DFT results

With r²SCAN+rVV10, we obtain for the reaction Si-Si + HF → Si-F + H-Si of one molecule with one Si-Si bond in Si₅₂N₅₆H₁₆ supercell representing Si-rich amorphous SiN:H with 13 at% H (at one 2.44 Å bond picked for a low product, with the attacked Si bonded to 3 N and 1 Si, and the leaving Si to 3 N and 1 Si at angles of 90°, 114° and 119° to the bond, at the transition state) (remark: the glass is a bond-switching model; the highest of 2 saddles; a higher saddle may lie on the way) an imaginary-mode wavenumber with the rest of the host held rigid of 752 1/cm, a d(Si_attacked–Si_leaving) of 2.82 Å, a Si(attacked)–F(molecule) distance of 2.75 Å, a distance between the F of the molecule and the transferred H of 1.21 Å and a leaving Si–transferred H separation of 1.87 Å.
Calculations on the reaction La-O + H2O → La-OH + H-O of one molecule with one La-O bond in amorphous La₂Si₂O₇ network (at one 2.51 Å bond picked as typical, with the attacked La bonded to 7 O, and the leaving O to 1 Si and 2 La at angles of 97° and 136° to the bond, at the transition state) with r²SCAN+rVV10 (remark: a learned potential made the glass; other bonds change too) yield an imaginary-mode wavenumber with the rest of the host held rigid of 197 1/cm, a La(attacked)–O(leaving) distance of 4.09 Å, a La(attacked)–O(molecule) distance of 2.26 Å, a distance between the O of the molecule and the transferred H of 2.58 Å and a leaving O–transferred H separation of 0.97 Å.
Calculations on the reaction Si-CH3 + CH3OH → Si-OCH3 + CH4 of one molecule with one Si-CH3 bond in organosilicate glass (SiCOH) with two methyl groups to three Si (modelled as Si27C18O45H54) (at one 1.84 Å bond picked for a low transition state and for a low product, with the attacked Si bonded to 3 O and 1 C, and the leaving C to 3 H and 1 Si at angles of 109°, 112° and 112° to the bond, at the transition state) with r²SCAN+rVV10 (remark: the glass is a bond-switching model) yield an imaginary-mode wavenumber with the rest of the host held rigid of 1039 1/cm, a Si(attacked)–C(leaving) distance of 2.23 Å, a Si(attacked)–O(molecule) distance of 1.79 Å, a distance between the O of the molecule and the transferred H of 1.11 Å and a leaving C–transferred H separation of 1.51 Å.
With r²SCAN+rVV10, we obtain for the reaction La-O + NH3 → La-NH2 + H-O of one molecule with one La-O bond in amorphous LaAlO₃ network (transition structure for attack on a 2.28 Å bond picked for a low-energy TS, target La 6-fold coordinated by O, leaving O 3-fold by La at 103° and 114° to the bond) (remark: a learned potential made the glass; other bonds change too; the attacked bond doesn't fully break) an imaginary-mode wavenumber with the rest of the host held rigid of 672 1/cm, a La(attacked)–O(leaving) distance of 2.43 Å, a La(attacked)–N(molecule) distance of 2.88 Å, a distance between the N of the molecule and the transferred H of 1.42 Å and a leaving O–transferred H separation of 1.15 Å.
With r²SCAN+rVV10, we obtain for the reaction Ti-O + H2 → Ti-H + H-O of one molecule with one Ti-O bond in amorphous TiO₂ network (transition-state structure, one representative bond of initial length 1.92 Å between the attacked Ti (bound to 6 O) and the departing O (bound to 3 Ti, at 97° and 155° to the bond)) (remark: a learned potential made the glass; other bonds change too; reducing the cations instead may be far more favourable; the attacked bond doesn't fully break) an imaginary-mode wavenumber with the rest of the host held rigid of 411 1/cm, a Ti(attacked)–O(leaving) distance of 2.92 Å, a Ti···H separation of the attacked centre and the guest molecule's attacking atom of 1.71 Å, a r(attacking H···transferred H) of 1.64 Å and a leaving O–transferred H separation of 0.98 Å.
With r²SCAN+rVV10, we obtain for the reaction Si-Si + NH3 → Si-NH2 + H-Si of one molecule with one Si-Si bond in a-Si:H with C_H = 10 at.% (simulation cell: H₁₂Si₁₀₈) (at one 2.45 Å bond picked for a low product, with the attacked Si bonded to 1 H and 3 Si, and the leaving Si to 4 Si at angles of 109°, 119° and 122° to the bond, at the transition state) (remark: a learned potential made the glass; the highest of 2 saddles) an imaginary-mode wavenumber with the rest of the host held rigid of 1091 1/cm, a d(Si_attacked–Si_leaving) of 3.39 Å, a Si(attacked)–N(molecule) distance of 1.78 Å, a distance between the N of the molecule and the transferred H of 1.30 Å and a leaving Si–transferred H separation of 1.83 Å.
With r²SCAN+rVV10, we obtain for the reaction Hf-O + H2O → Hf-OH + H-O of one molecule with one Hf-O bond in amorphous Hf₂Si₂O₅N₂ network (at one 2.36 Å bond picked as typical, with the attacked Hf bonded to 6 O and 1 N, and the leaving O to 3 Hf at angles of 91° and 124° to the bond, at the transition state) (remark: a learned potential made the glass; other bonds change too) an imaginary-mode wavenumber with the rest of the host held rigid of 305 1/cm, a Hf(attacked)–O(leaving) distance of 3.15 Å, a Hf(attacked)–O(molecule) distance of 2.19 Å, a distance between the O of the molecule and the transferred H of 1.22 Å and a leaving O–transferred H separation of 1.19 Å.
Calculations on the reaction Si-H + H2O → Si-OH + H2 of one molecule with one Si-H bond in a-SiC:H with 42 at.% H (modeled as Si₄₀C₄₄H₆₀) (at one 1.48 Å bond picked as typical, with the attacked Si bonded to H at 1.48, C at 1.85, C at 1.87 and C at 1.89 Å, and the leaving H to 1 Si, at the transition state) with r²SCAN+rVV10 (remark: the glass is a bond-switching model) yield an imaginary-mode wavenumber with the rest of the host held rigid of 640 1/cm, a Si(attacked)–H(leaving) distance of 1.64 Å, a Si(attacked)–O(molecule) distance of 1.91 Å, a distance between the O of the molecule and the transferred H of 1.07 Å and a separation between the leaving and transferred hydrogen atoms of 1.26 Å.
Calculations on the reaction Si-O + HF → Si-F + H-O of one molecule with one Si-O bond in amorphous SiOₓ with x = 1.5 (modelled as Si44O66) (at one 1.66 Å bond picked for a low transition state, with the attacked Si bonded to 3 O and 1 Si, and the leaving O to 2 Si at an angle of 121° to the bond, at the transition state) with r²SCAN+rVV10 (remark: the glass is a bond-switching model; the highest of 2 saddles) yield an imaginary-mode wavenumber with the rest of the host held rigid of 452 1/cm, a Si(attacked)–O(leaving) distance of 1.79 Å, a Si(attacked)–F(molecule) distance of 2.08 Å, a distance between the F of the molecule and the transferred H of 1.27 Å and a leaving O–transferred H separation of 1.11 Å.
Calculations on the reaction Si-CH3 + H2 → Si-H + CH4 of one molecule with one Si-CH3 bond in Si₂₂C₂₂O₃₃H₆₆ supercell representing low-k OSG (SiCOH) with one terminal methyl per Si (transition-state geometry for breaking one typical 1.84 Å bond joining the target Si (neighbors: 3 O, 1 C) to the leaving C (neighbors: 3 H, 1 Si, angles to this bond 111°, 111° and 111°)) with r²SCAN+rVV10 (remark: the glass is a bond-switching model; other bonds change too) yield an imaginary-mode wavenumber with the rest of the host held rigid of 1274 1/cm, a Si(attacked)–C(leaving) distance of 2.18 Å, a Si···H separation of the attacked centre and the guest molecule's attacking atom of 1.68 Å, a r(attacking H···transferred H) of 1.12 Å and a leaving C–transferred H separation of 1.36 Å.
Calculations on the reaction Si-O + H2O → Si-OH + H-O of one molecule with one Si-O bond in amorphous ZrSiO₄ network (at one 1.67 Å bond picked as typical, with the attacked Si bonded to 4 O, and the leaving O to 1 Si and 2 Zr at angles of 126° and 129° to the bond, at the transition state) with r²SCAN+rVV10 (remark: a learned potential made the glass; other bonds change too; the attacked bond doesn't fully break) yield an imaginary-mode wavenumber with the rest of the host held rigid of 1123 1/cm, a Si(attacked)–O(leaving) distance of 1.73 Å, a Si(attacked)–O(molecule) distance of 2.00 Å, a distance between the O of the molecule and the transferred H of 1.27 Å and a leaving O–transferred H separation of 1.22 Å.
With r²SCAN+rVV10, we obtain for the reaction Si-O + HF → Si-F + H-O of one molecule with one Si-O bond in low-density non-crystalline SiO₂ (at the saddle point, for one site chosen for a low-lying TS (bond length 1.62 Å, attacked Si neighbors: 4 O, leaving O neighbors: 2 Si, Si–O–Si angle: 129°)) (remark: the glass is a bond-switching model; the attacked bond doesn't fully break) an imaginary-mode wavenumber with the rest of the host held rigid of 648 1/cm, a Si(attacked)–O(leaving) distance of 1.75 Å, a Si(attacked)–F(molecule) distance of 1.87 Å, a distance between the F of the molecule and the transferred H of 1.19 Å and a leaving O–transferred H separation of 1.18 Å.
Calculations on the reaction Si-N + NH3 → Si-NH2 + H-N of one molecule with one Si-N bond in hydrogenated amorphous silicon nitride (SiN:H) with 20% H (modelled as Si44N62H26) (at one 1.72 Å bond picked as typical, with the attacked Si bonded to 4 N, and the leaving N to 3 Si at angles of 123° and 147° to the bond, at the transition state) with r²SCAN+rVV10 (remark: the glass is a bond-switching model; other bonds change too; the attacked bond doesn't fully break) yield an imaginary-mode wavenumber with the rest of the host held rigid of 679 1/cm, a Si(attacked)–N(leaving) distance of 1.83 Å, a Si(attacked)–N(molecule) distance of 2.42 Å, a distance between the N of the molecule and the transferred H of 1.58 Å and a leaving N–transferred H separation of 1.07 Å.
Calculations on the reaction Si-N + H2S → Si-SH + H-N of one molecule with one Si-N bond in amorphous Si₃N₄ network (transition state for attack on a representative 1.65 Å Si–N bond, attacked Si coordinated by 4 N, leaving N by 2 Si at 129° to that bond) with r²SCAN+rVV10 (remark: a learned potential made the glass; other bonds change too; the highest of 2 saddles; the attacked bond doesn't fully break; the search may have missed a lower form) yield an imaginary-mode wavenumber with the rest of the host held rigid of 206 1/cm, a Si(attacked)–N(leaving) distance of 1.66 Å, a Si(attacked)–S(molecule) distance of 2.18 Å, a distance between the S of the molecule and the transferred H of 1.33 Å and a leaving N–transferred H separation of 2.75 Å.
With r²SCAN+rVV10, we obtain for the reaction Al-O + HF → Al-F + H-O of one molecule with one Al-O bond in amorphous Al2O3 (at one 1.88 Å bond picked for a low transition state, with the attacked Al bonded to 5 O, and the leaving O to 3 Al at angles of 94° and 131° to the bond, at the transition state) (remark: a learned potential made the glass) an imaginary-mode wavenumber with the rest of the host held rigid of 88 1/cm, an Al(attacked)–O(leaving) distance of 2.05 Å, an Al(attacked)–F(molecule) distance of 2.30 Å, a distance between the F of the molecule and the transferred H of 1.07 Å and a leaving O–transferred H separation of 1.32 Å.
With r²SCAN+rVV10, we obtain for the reaction Si-O + H2O → Si-OH + H-O of one molecule with one Si-O bond in amorphous MgSiO₃ network (at one 1.61 Å bond picked as typical, with the attacked Si bonded to 4 O, and the leaving O to 1 Si and 3 Mg at angles of 82°, 99° and 113° to the bond, at the transition state) (remark: a learned potential made the glass; other bonds change too; the attacked bond doesn't fully break) an imaginary-mode wavenumber with the rest of the host held rigid of 533 1/cm, a Si(attacked)–O(leaving) distance of 1.72 Å, a Si(attacked)–O(molecule) distance of 2.12 Å, a distance between the O of the molecule and the transferred H of 1.37 Å and a leaving O–transferred H separation of 1.11 Å.